Calculated properties

Compound; Symmetry; System; Method; Remark; Result
gaseous YCl2(OMe); -; -; PBE0-D3(BJ); -; "R(Y-Cl), central atom-ligand 2.465 Å; R(Y-O), central atom-ligand 1.968 Å; partial charge on the central Y from IAO population analysis 1.36 e; atoms-in-molecules (AIM) charge of the central Y atom 2.19 e"
NiAs-type IrSn; P63/mmc; -; r2SCAN+SOC + Boltzmann transport; the same calculation in r2SCAN missed its lab check; "λa at 295 K, electron mean free path from (ρλ)_a/ρph,a 10.2 nm; c-axis electron mean free path at 295 K, ρλ/ρph 7.06 nm; current-weighted electron MFP along a at 295 K 10.8 nm; λe along c (current-weighted, T = 295 K) 8.67 nm"
diamond cubic Si; Fd-3m; Se on Si's site next to interstitial O, charge 0, Cs symmetry; HSE06 at r2SCAN's lattice; -; average distance between the defect O and its 2 neighbouring Si atoms in a supercell of 64 lattice sites sampled at a single k-point 1.615 Å
reaction N(OH)(g) → N(g) + OH(g); -; -; CCSD(T)//ωB97X-D3(BJ); not checked against measurements; bond dissociation energy D_0 2.92 eV
cubic AlAs (aluminum arsenide); F-43m; under uniaxial tension along [111], all other stress components relaxed; r²SCAN; -; "ΔV/V0 at 1% tensile strain 0.6 %; ΔV/V0 at 2.5% tensile strain 1.6 %; ΔV/V0 at 5% tensile strain 3.2 %; ΔV/V0 at 7.5% tensile strain 5.0 %; ΔV/V0 at 10% tensile strain 6.9 %; ΔV/V0 at 12.5% tensile strain 8.9 %"
adsorbate-free CoSi2(111) cut to expose an intact Si-Co-Si sandwich layer; -; "surface Co atom (bonded to 7 Si, and to Si of the adsorbate; 0.4 Å below the adsorbate-free surface's top heavy atom) beside intact adsorbed SiH2(NMe2)2, surface concentration Γ = 0.91 nm⁻²"; r2SCAN on r2SCAN+rVV10 geometries; partly dissociated, with a bond stretched by over 18%; "Q_Bader of Co (ground state) -1.13 e; Bader charge on core-ionised Co, counting the hole's positive charge -0.85 e"
low-density non-crystalline InGaZnO4 (mass density 5.24 g/cm³); -; In atom (bonded to 5 O at 2.06 to 2.20 Å), melt-quench model no. 6, without defects; r²SCAN; "such values missed their lab check, which had only other elements; a learned potential made the glass"; "¹¹⁵In NMR quadrupolar coupling parameter C_Q -92 MHz; EFG asymmetry parameter η 0.85"
bare platinum(111); -; "reaction [C5H6O2]H* + MoCl5 → [C5H6O2]MoCl4* + HCl at a full inhibitor layer of acetylacetone (enol) (bound by Hacac → C5H7O2* + ½ H2; 2.4 per nm²), supercell area 1.67 nm², p_gas = 10 Pa"; transition-state theory on rev-vdW-DF2//r2SCAN+rVV10; "not checked against measurements; with estimated vibrations"; "Arrhenius activation energy of the surface reaction starting from the adsorbed state at 400 °C 0.82 eV; log10 of the rate constant from the adsorbed state in s⁻¹ at 400 °C 7.1; log10 of the back-reaction rate constant in s⁻¹ at 400 °C 9.7; kB T² d ln k_des/dT for the gaseous product at 400 °C 0.32 eV; log10 k in s⁻¹ for the product desorption step at 400 °C 13.1; log10 of the reaction probability per surface collision at 400 °C -6.6"
hexagonal GaN (gallium(III) nitride); P6_3mc; P substituting for N at a mixed (a+c) threading dislocation, b = (1/3)⟨11-23⟩, u = [0001], gliding on (1-100), lowest-energy core of those found, linear defect density 1/(10.4 Å); HSE06 on r2SCAN geometries; not checked against measurements; "thermodynamically stable defect charge state at the core, midgap Fermi level 0.00 e; thermodynamically stable defect charge state in bulk, midgap Fermi level 0.00 e; charge transition level ε(+2/0) at the dislocation core, relative to the bulk VBM 1.40 eV; (+1/0) transition level above the bulk valence band maximum for the defect in bulk material 0.04 eV"
the aqueous cleavage of the Si-O bond of Si(CH3)3-OSi(OH)3 (a cluster model of a silylated oxide or low-k film) by water (helped by HF); -; 3 further explicit waters, etchant at 1 mol/L, direct path with no adduct; PBE0-D3(BJ)/SMD//B3LYP-D4; this method missed its lab check; "largest free energy barrier at 25 °C measured from the reactants or any preceding minimum 109.4 kJ/mol; log10(k_Eyring/s⁻¹) per bond at 25 °C with 1 mol/L etchant -6.4"
cubic W (tungsten); Im-3m; [1-11] step on the (110) surface, one atomic layer in height, derived from (3 2 -1) without reconstruction, steps separated by terraces of width 6.4 Å; RPBE on rescaled PBEsol geometries; such dipoles came out smaller than the few measured ones; electric dipole moment of one repeat length of step (positive for work function change ΔΦ < 0) 0.190 D
isolated neutral Na–P atom pair; -; most stable electronic state found within the spin-unrestricted approach; scalar-relativistic r2SCAN; -; "expectation value of the total spin-squared operator S² at r = 0.8 Å 0.00; expectation value of the total spin-squared operator S² at r = 0.9 Å 0.00; expectation value of the total spin-squared operator S² at r = 1 Å 0.00; expectation value of the total spin-squared operator S² at r = 1.1 Å 0.00; expectation value of the total spin-squared operator S² at r = 1.2 Å 0.00; expectation value of the total spin-squared operator S² at r = 1.3 Å 0.00"